{"formula": "gas-phase ion-pair formation e⁻ + EtCHO → C2H5⁺ + HCO⁻ + e⁻", "case": "parent molecule: propanal", "xc": "CCSD(T)//ωB97X-D3(BJ)", "remark": "not checked against measurements", "0 K thermochemical limit for the reaction [eV]": 11.31}
{"formula": "amorphous InGaZnO₄ cooled from the melt at 3 K/ps", "case": "O atom (bonded to 1 In, 1 Ga and 2 Zn; 2.50 Å from the defect) at an O vacancy holding one H (charge -1; as H on metal; the missing O was bonded to 2 Ga and 1 Zn; nearest metals Zn at 1.4 Å, Ga at 1.4 Å, Ga at 2.0 Å, Zn at 3.4 Å and Zn at 3.7 Å)", "xc": "r2SCAN", "remark": "such values missed their lab check; a learned potential made the glass; it may ionize in a larger cell; metals trap two of the electrons, and in HSE06 such forms are almost never as stable as charge +1", "¹⁷O QCC (C_Q) [MHz]": 1.96, "quadrupolar asymmetry": 0.53}
{"formula": "second transition state in the aqueous cleavage of the Si-N bond of Si(NH2)2F-NHSiH3 (a cluster model of silicon nitride) by water", "case": "3 further explicit waters, in pure water, associative path; at this point: 3 H transfers", "xc": "ωB97M-V/SMD//B3LYP-D4", "Wiberg bond index of the Si–N bond to the leaving group": 0.74, "IAO partial charge of the central Si [e]": 1.79, "partial charge on the leaving nitrogen from intrinsic atomic orbital analysis [e]": -1.18}
{"formula": "Sn₂Ni₂La", "sg": "P4/nmm", "case": "geometry optimized at the r²SCAN level", "xc": "r²SCAN + Boltzmann transport with a constant mean free path", "remark": "this method missed its lab check", "apparent carrier concentration from the magnitude of the mean Hall coefficient at 295 K [×10²² cm⁻³]": 7.61, "Hall mobility μH at 295 K per nanometer of mean free path [cm²/Vs]": 0.620}
{"formula": "hydrogen interstitial close to the amorphous HfO₂/amorphous InGaZn₄O₇ interface", "case": "on the a-InGaZn₄O₇ side, 3.9 Å from interface 2, bonds: 1 O at charge +1, 2 Zn at charge -1", "xc": "HSE06", "remark": "one site in one model", "net spin polarization N↑ − N↓ in charge state +1 [μB]": 0.00, "shortest bond distance from the H atom, to a neighbouring O, charge state +1 [Å]": 0.969, "IAO atomic charge of H for the defect in charge state +1 [e]": 0.37}
{"formula": "free-standing (1̄01) slab of monoclinic (P21/c) ZrO₂ with 8 cation layers", "case": "clean surface, 2×1 supercell", "xc": "r²SCAN+rVV10", "remark": "not checked against measurements", "⟨q_Bader⟩ of cations in cation layer 1 (surface layer = 1, average of both faces) [e]": 2.59, "⟨q_Bader⟩ of cations in cation layer 2 (surface layer = 1, average of both faces) [e]": 2.66, "⟨q_Bader⟩ of cations in cation layer 3 (surface layer = 1, average of both faces) [e]": 2.67, "⟨q_Bader⟩ of cations in cation layer 4 (surface layer = 1, average of both faces) [e]": 2.68}
{"formula": "uncovered (0001) face of alpha-phase Al₂O₃", "case": "reaction H2 → H* + H* (dissociative adsorption), 1.37 nm² supercell", "xc": "r²SCAN+rVV10", "d(H–O) at the TS (bond formed) [Å]": 1.28, "d(H–Al) at the TS (bond formed) [Å]": 1.75, "transition-state interatomic distance of the H–H bond broken in the reaction [Å]": 1.04, "lower bound on the imaginary vibrational wavenumber of the transition state [cm⁻¹]": 1187}
{"formula": "product complex of the gas-phase reaction Mo(N(CH3)2)4 + HOSiH2OSiH2OH → Mo(OSiH2OSiH2OH)(N(CH3)2)3 + HN(CH3)2", "case": "singlet; second reactant: a molecular model of a pair of neighbouring silanols; surface modeled: silica", "xc": "ωB97X-D3(BJ)", "r_H–N (bond formed during the reaction) [Å]": 1.01, "Mayer bond index of the H-N bond that the reaction creates": 0.95}
{"formula": "Hf₀.₅Zr₀.₅O₂:Sr (Pca2₁, 3.12% cation-site substitution, 1.56% of O sites vacant for charge balance)", "case": "(001) film, biaxial strain ε = +3%, one quasi-random cation arrangement in a Zr₁₆Hf₁₅SrO₆₃ cell", "xc": "r²SCAN+rVV10", "effective coordination number of strontium": 6.4, "d_mean(Sr), bond length [Å]": 2.475, "effective coordination number of hafnium": 6.3, "d_mean(Hf), bond length [Å]": 2.136, "effective coordination number of zirconium": 6.3, "d_mean(Zr), bond length [Å]": 2.154}
{"formula": "SiMe3(NEt2) adsorbed on Si(100)-(2×1), with one H on each dimer atom", "case": "intact molecule, surface coverage 0.85 nm^-2", "xc": "r²SCAN+rVV10", "adsorbate net charge from Bader analysis [e]": -0.01, "change in vacuum level on adsorption [eV]": -0.15}
{"formula": "reactant-complex minimum on the gas-phase potential energy surface for the oxidative addition Co(CO)₃ + CH₃CH₂I → Co(C₂H₅)I(CO)₃", "case": "spin-1/2 state", "xc": "PBE0-D3(BJ)//ωB97X-D3(BJ)", "remark": "not checked against measurements", "ΔH(298 K) relative to separated reactants [kJ mol⁻¹]": -60.5}
{"formula": "interstitial F at the (101)[010] symmetric tilt grain boundary in θ-CuAl2", "case": "1.08 solute atoms per nm²", "xc": "r2SCAN", "remark": "not checked against measurements; a lower structure of the clean boundary exists", "segregation energy relative to the equivalent site in bulk CuAl₂ (negative if bound), most stable site [eV]": -0.66}